Simulation summary

TiP2 (space group Pnma) by r²SCAN → net magnetization 0.00 μB per atom
AcZn3N3 (space group R-3c, #167) by HSE06 → net magnetization 0.00 μB per atom